Calculated properties

AgSbS₁₆F₆ (C2/c) was studied in r²SCAN+rVV10, where its calculated minimum direct band gap equals 2.85 eV.
Within AMSET (r²SCAN's bands fitted to HSE06's, without spin-orbit coupling), O3-ScNaO₂ (temperature: 300, bands: hse06, carriers: electrons, doping: 19) is found to have a Seebeck coefficient calculated with AMSET at room temperature and an electron concentration of 10¹⁹ cm⁻³ of -366 uV/K, a maximum n-type power factor at room temperature (AMSET) of 21.9 μW/(cm K²), a peak n-type thermoelectric power factor S²σ at room temperature along the most favorable axis, from AMSET of 25.4 μW/(cm K²), an AMSET peak σS² along the most favourable axis divided by σS² along the least favourable axis at equal n-type doping and 300 K of 1.7 and a peak n-type ZT at room temperature with an assumed lattice thermal conductivity of 0.47.
Within r²SCAN, MgCN₂ (R-3m) is found to have a formation energy from the elements of -0.8 eV per atom. In the lab, MgCN2 (R-3m) shows a formation enthalpy of -60.3 kcal/mol (298 K).
Within the Boltzmann equation for a metal (r²SCAN, scaled by Ziman's formula, with PBEsol's spin-orbit correction), B2 IrSc (spin-orbit: if heavy) is found to have a phonon contribution to the resistivity at 77 K from Ziman's formula with the r2SCAN functional and any spin-orbit coupling (SOC) correction of 0.77 μΩ·cm.